r2SCAN predicts that Sc5Co2IrIn2 (space group P4/mbm) has an indium 5s occupation number per atom of 1.2, an E_F-referenced center of mass of the occupied In 5s partial DOS of -5.91 eV, an indium 5p occupation number per atom of 2.6 and an E_F-referenced center of mass of the occupied In 5p partial DOS of -2.52 eV.
r2SCAN gives Y2ZnIn (space group Fm-3m) an yttrium 4d occupation number per atom of 2.2, an E_F-referenced center of mass of the occupied Y 4d partial DOS of -1.82 eV, a zinc 3d occupation number per atom of 10, an E_F-referenced center of mass of the occupied Zn 3d partial DOS of -7.25 eV, an indium 5s occupation number per atom of 1.2 and an E_F-referenced center of mass of the occupied In 5s partial DOS of -5.90 eV.
r2SCAN gives ScHf2Ge2 (space group P4/mbm) a germanium 4p occupation number per atom of 3.1 and an E_F-referenced center of mass of the occupied Ge 4p partial DOS of -3.13 eV.
r2SCAN gives MgZn2-type W2Ni3Si a tungsten 5d occupation number per atom of 5.1, an E_F-referenced center of mass of the occupied W 5d partial DOS of -2.72 eV, a nickel 3d occupation number per atom of 8.8, an E_F-referenced center of mass of the occupied Ni 3d partial DOS of -2.62 eV, a silicon 3p occupation number per atom of 3.1 and an E_F-referenced center of mass of the occupied Si 3p partial DOS of -4.91 eV.
r2SCAN gives RaV12S16 (space group Cm) a vanadium 3d occupation number per atom of 3.8, a DOS-weighted average of E − E_VBM over occupied V 3d states of -1.99 eV, a sulfur 3p occupation number per atom of 4.8 and a DOS-weighted average of E − E_VBM over occupied S 3p states of -4.01 eV.
r2SCAN predicts that Nb2NiB3 (space group Fmmm) has a niobium 4d occupation number per atom of 4.1, an E_F-referenced center of mass of the occupied Nb 4d partial DOS of -3.17 eV, a nickel 3d occupation number per atom of 8.7, an E_F-referenced center of mass of the occupied Ni 3d partial DOS of -2.90 eV, a boron 2p occupation number per atom of 2.6 and an E_F-referenced center of mass of the occupied B 2p partial DOS of -4.37 eV.
r2SCAN predicts that BaCaInGa (space group F-43m) has a barium 5p occupation number per atom of 5.9, an E_F-referenced center of mass of the occupied Ba 5p partial DOS of -13.61 eV, an indium 5s occupation number per atom of 1.6, an E_F-referenced center of mass of the occupied In 5s partial DOS of -5.10 eV, an indium 5p occupation number per atom of 2.7 and an E_F-referenced center of mass of the occupied In 5p partial DOS of -1.20 eV.
r²SCAN+rVV10 predicts that KGdS2 (space group R-3m) has a potassium 3p occupation number per atom of 6.0, a DOS-weighted average of E − E_VBM over occupied K 3p states of -12.66 eV, a gadolinium 5d occupation number per atom of 1.8, a gadolinium 4f occupation number per atom of 7.1, a DOS-weighted average of E − E_VBM over occupied Gd 4f states of -3.74 eV and a sulfur 3p occupation number per atom of 4.9.
r2SCAN gives Sc2ZrAu2 (space group P4/mbm) a scandium 3d occupation number per atom of 1.9, an E_F-referenced center of mass of the occupied Sc 3d partial DOS of -1.93 eV, a zirconium 4d occupation number per atom of 3.1, an E_F-referenced center of mass of the occupied Zr 4d partial DOS of -1.15 eV, a gold 5d occupation number per atom of 9.5 and an E_F-referenced center of mass of the occupied Au 5d partial DOS of -5.24 eV.
r2SCAN predicts that Sc8Zn2In (space group C2/m) has an indium 5p occupation number per atom of 3.0 and an E_F-referenced center of mass of the occupied In 5p partial DOS of -1.85 eV.
r²SCAN+rVV10 predicts that C8H6ClF3N2O4 (space group P-1) has a carbon 2p occupation number per atom of 2.5, a DOS-weighted average of E − E_VBM over occupied C 2p states of -4.94 eV, a hydrogen 1s occupation number per atom of 0.6, a DOS-weighted average of E − E_VBM over occupied H 1s states of -6.24 eV, an oxygen 2p occupation number per atom of 4.7 and a DOS-weighted average of E − E_VBM over occupied O 2p states of -3.56 eV.
r2SCAN gives Pd12SiBi3 (space group P4/mmm) a palladium 4d occupation number per atom of 9.3, an E_F-referenced center of mass of the occupied Pd 4d partial DOS of -3.04 eV, a silicon 3p occupation number per atom of 2.5, an E_F-referenced center of mass of the occupied Si 3p partial DOS of -4.88 eV, a bismuth 6s occupation number per atom of 1.7 and an E_F-referenced center of mass of the occupied Bi 6s partial DOS of -11.50 eV.
r²SCAN+rVV10 gives Tl3Mn2HfSe6 (space group C2/m) a selenium 4p occupation number per atom of 4.7 and an E_F-referenced center of mass of the occupied Se 4p partial DOS of -2.85 eV.
r2SCAN predicts that MnNi9Ga2 (space group P4/mmm) has a gallium 4p occupation number per atom of 2.6 and an E_F-referenced center of mass of the occupied Ga 4p partial DOS of -4.34 eV.
r2SCAN predicts that La2Co3 (space group Immm) has a lanthanum 5d occupation number per atom of 2.5, an E_F-referenced center of mass of the occupied La 5d partial DOS of -2.03 eV, a lanthanum 4f occupation number per atom of 0.2, an E_F-referenced center of mass of the occupied La 4f partial DOS of -1.52 eV, a cobalt 3d occupation number per atom of 7.7 and an E_F-referenced center of mass of the occupied Co 3d partial DOS of -2.30 eV.
r2SCAN predicts that Bi2CuO4 (space group P4/ncc) has a bismuth 6s occupation number per atom of 1.7, a DOS-weighted average of E − E_VBM over occupied Bi 6s states of -9.09 eV, a bismuth 6p occupation number per atom of 1.5, a DOS-weighted average of E − E_VBM over occupied Bi 6p states of -4.11 eV, a copper 3d occupation number per atom of 9.2 and a DOS-weighted average of E − E_VBM over occupied Cu 3d states of -2.70 eV.
r2SCAN predicts that eta-carbide-type Zr3Zn3O has a zirconium 4d occupation number per atom of 3.2, an E_F-referenced center of mass of the occupied Zr 4d partial DOS of -2.00 eV, a zinc 3d occupation number per atom of 9.9, an E_F-referenced center of mass of the occupied Zn 3d partial DOS of -7.33 eV, an oxygen 2p occupation number per atom of 4.8 and an E_F-referenced center of mass of the occupied O 2p partial DOS of -7.31 eV.
r²SCAN+rVV10 gives C8H5NOS2 (space group Pna21) a carbon 2p occupation number per atom of 2.7, a DOS-weighted average of E − E_VBM over occupied C 2p states of -5.21 eV, a hydrogen 1s occupation number per atom of 0.7, a DOS-weighted average of E − E_VBM over occupied H 1s states of -6.22 eV, an oxygen 2p occupation number per atom of 4.6 and a DOS-weighted average of E − E_VBM over occupied O 2p states of -3.98 eV.
r²SCAN+rVV10 predicts that FrCoAmSe3 (space group Cmcm) has a cobalt 3d occupation number per atom of 7.5, an E_F-referenced center of mass of the occupied Co 3d partial DOS of -2.72 eV, an americium 6d occupation number per atom of 2.1, an americium 5f occupation number per atom of 6.4, an E_F-referenced center of mass of the occupied Am 5f partial DOS of -0.81 eV and a selenium 4p occupation number per atom of 4.7.
r2SCAN predicts that PdCuZn2 (space group P4/mmm) has a palladium 4d occupation number per atom of 9.6, an E_F-referenced center of mass of the occupied Pd 4d partial DOS of -3.58 eV, a copper 3d occupation number per atom of 9.8, an E_F-referenced center of mass of the occupied Cu 3d partial DOS of -3.19 eV, a zinc 3d occupation number per atom of 10 and an E_F-referenced center of mass of the occupied Zn 3d partial DOS of -7.72 eV.
r²SCAN+rVV10 gives Ba6IrAu (space group C2/m) a barium 5p occupation number per atom of 6.0, an E_F-referenced center of mass of the occupied Ba 5p partial DOS of -14.28 eV, an iridium 5d occupation number per atom of 8.9, an E_F-referenced center of mass of the occupied Ir 5d partial DOS of -2.05 eV, a gold 5d occupation number per atom of 9.8 and an E_F-referenced center of mass of the occupied Au 5d partial DOS of -4.82 eV.
r2SCAN gives YCuGe2 (space group P21/m) a germanium 4p occupation number per atom of 3.0 and an E_F-referenced center of mass of the occupied Ge 4p partial DOS of -3.92 eV.
r2SCAN gives Y2FeCo2 (space group Immm) an yttrium 4d occupation number per atom of 2.2, an E_F-referenced center of mass of the occupied Y 4d partial DOS of -2.03 eV, an iron 3d occupation number per atom of 6.7, an E_F-referenced center of mass of the occupied Fe 3d partial DOS of -2.55 eV, a cobalt 3d occupation number per atom of 7.8 and an E_F-referenced center of mass of the occupied Co 3d partial DOS of -2.12 eV.
r²SCAN+rVV10 predicts that C17H12N2 (space group P-1) has a carbon 2p occupation number per atom of 2.8, a DOS-weighted average of E − E_VBM over occupied C 2p states of -4.59 eV, a hydrogen 1s occupation number per atom of 0.7, a DOS-weighted average of E − E_VBM over occupied H 1s states of -5.16 eV, a nitrogen 2p occupation number per atom of 3.5 and a DOS-weighted average of E − E_VBM over occupied N 2p states of -3.46 eV.